Chromium at the silicon position in α-quartz silicon(IV) oxide in P3_221 (net spin 2 μB at charge 0 and 3 μB at charge -1) was studied in HISS (remark: from an extrapolated curve; such barriers missed their lab check, and real ones can be far lower), where its classical capture barrier from the configuration-coordinate curves (electron capture at charge 0) equals 0.79 eV.

Rhodium at the gallium position in indium gallium zinc oxide (InGaZnO4) in P2/m (with its cations ordered, net spin 1 μB at charge +1 and 2 μB at charge 0) was studied in DFT-HSE06 (remark: from an extrapolated curve; such barriers missed their lab check, and real ones can be far lower), where its classical capture barrier from the configuration-coordinate curves (hole capture at charge 0) equals 0.04 eV.

Within HISS, silicon at the zirconium position in m-zirconium(IV) oxide (net spin 0 μB at charge 0 and 1 μB at charge -1, in a metastable form at charge 0) (remark: from an extrapolated curve; such barriers missed their lab check, and real ones can be far lower) is found to have a classical capture barrier from the configuration-coordinate curves (electron capture at charge 0) of 0.28 eV and a Marcus capture barrier (electron capture at charge 0) of 0.14 eV.

Within HISS, a hydrogen–nitrogen defect pair (H_i–N_i) in monoclinic hafnium(IV) oxide (net spin 0 μB at charge 0 and 1 μB at charge -1) (remark: a lower electronic state was found; one charge is never the lowest (negative U); from an extrapolated curve; such barriers missed their lab check, and real ones can be far lower) is found to have a classical capture barrier from the configuration-coordinate curves (electron capture at charge 0) of 0.30 eV and a Marcus capture barrier (electron capture at charge 0) of 0.18 eV.

Within DD-r²SCAN, interstitial C next to interstitial H in diamond cubic Si in Fd-3m (net spin 0 μB at charge +1 and 1 μB at charge 0) (remark: such barriers missed their lab check, and real ones can be far lower) is found to have a classical capture barrier from the configuration-coordinate curves (hole capture at charge 0) of 0.38 eV.

Nitrogen at the oxygen position in monoclinic gallium sesquioxide (on the O site with 3 Ga neighbours at a mean 1.91 Å, net spin 0 μB at charge +3 and 1 μB at charge +2, in a metastable form at charge +3) was studied in DFT-HSE06 (remark: one charge is never the lowest (negative U); a lower electronic state was found; such barriers missed their lab check, and real ones can be far lower), where its classical capture barrier from the configuration-coordinate curves (electron capture at charge +3) equals 0.73 eV and its Marcus capture barrier (electron capture at charge +3) equals 0.75 eV.

A boron–vacancy defect pair (B_Si–Vac_Si) in 4H-carborundum in P6_3mc (on the hexagonal site of Si and the hexagonal site of Si, net spin 2 μB at charge -1 and 3 μB at charge -2, in a metastable form at charge -1) was studied in DFT-r2SCAN (remark: may be a broken-symmetry spin state; the spin is unsure; the pair isn't bound at some charges; such barriers missed their lab check, and real ones can be far lower), where its classical capture barrier from the configuration-coordinate curves (electron capture at charge -1) equals 1.22 eV, its Marcus capture barrier (electron capture at charge -1) equals 1.22 eV, its classical capture barrier from the configuration-coordinate curves (hole capture at charge -2) equals 1.80 eV and its Marcus capture barrier (hole capture at charge -2) equals 1.62 eV.

Within DFT-r2SCAN, interstitial molybdenum in α-gallium mononitride (net spin 0 μB at charge +4 and 1 μB at charge +3, in a metastable form at charge +3) (remark: a lower electronic state was found; from an extrapolated curve; such barriers missed their lab check, and real ones can be far lower) is found to have a classical capture barrier from the configuration-coordinate curves (electron capture at charge +4) of 0.33 eV.

Within DFT-r2SCAN, interstitial nitrogen in B4 zinc monoxide (net spin 2 μB at charge +1 and 1 μB at charge 0) (remark: from an extrapolated curve; such barriers missed their lab check, and real ones can be far lower) is found to have a classical capture barrier from the configuration-coordinate curves (electron capture at charge +1) of 0.18 eV, a Marcus capture barrier (electron capture at charge +1) of 0.17 eV, a classical capture barrier from the configuration-coordinate curves (hole capture at charge 0) of 0.02 eV and a Marcus capture barrier (hole capture at charge 0) of 0.01 eV.

Nb on Si's site in beta-Si3N4 in P63/m (net spin 2 μB at charge -1 and 1 μB at charge -2) was studied in DFT-r2SCAN (remark: from an extrapolated curve; such barriers missed their lab check, and real ones can be far lower), where its classical capture barrier from the configuration-coordinate curves (hole capture at charge -2) equals 2.36 eV.

Antimony at the aluminum position in α-aluminum(III) oxide (net spin 1 μB at charge -3 and 0 μB at charge -4, in a metastable form at charge -3) was studied in DFT-HSE06 (remark: one charge is never the lowest (negative U); an unsure charge correction; the carrier changes its orbital on the way; such barriers missed their lab check, and real ones can be far lower), where its classical capture barrier from the configuration-coordinate curves (electron capture at charge -3) equals 0.07 eV and its Marcus capture barrier (electron capture at charge -3) equals 0.06 eV.

A substitutional copper dopant in diamond-cubic germanium (net spin 2 μB at charge -1 and 1 μB at charge -2) was studied in DD-r²SCAN (remark: the spin is unsure; depends on the cell's size; from an extrapolated curve; such barriers missed their lab check, and real ones can be far lower), where its classical capture barrier from the configuration-coordinate curves (electron capture at charge -1) equals 0.27 eV and its classical capture barrier from the configuration-coordinate curves (hole capture at charge -2) equals 1.04 eV.

Within DD-r²SCAN, a vacant lanthanum site in hexagonal lanthanum sesquioxide (net spin 1 μB at charge 0 and 0 μB at charge -1, in a metastable form at charge 0) (remark: the same atoms are lower as another defect; the host also self-traps holes; from an extrapolated curve; such barriers missed their lab check, and real ones can be far lower) is found to have a classical capture barrier from the configuration-coordinate curves (hole capture at charge -1) of 0.00 eV and a Marcus capture barrier (hole capture at charge -1) of 0.00 eV.

Interstitial hydrogen in wurtzite aluminium nitride (net spin 0 μB at charge +1 and 1 μB at charge 0, in a metastable form at charge +1) was studied in DFT-r2SCAN (remark: one charge is never the lowest (negative U); the carrier changes its orbital on the way; one vibration describes it poorly; from an extrapolated curve; such barriers missed their lab check, and real ones can be far lower), where its classical capture barrier from the configuration-coordinate curves (electron capture at charge +1) equals 0.22 eV, its Marcus capture barrier (electron capture at charge +1) equals 0.14 eV and its Marcus capture barrier (hole capture at charge 0) equals 0.01 eV.

A vacancy–hydrogen defect pair (Vac_O–H_i) in c-diindium trioxide (net spin 1 μB at charge +2 and 0 μB at charge +1, in a metastable form at charge +2) was studied in DD-r²SCAN (remark: one charge is never the lowest (negative U); the pair isn't bound at some charges; one vibration describes it poorly; the host also self-traps holes; such barriers missed their lab check, and real ones can be far lower), where its classical capture barrier from the configuration-coordinate curves (hole capture at charge +1) equals 0.10 eV.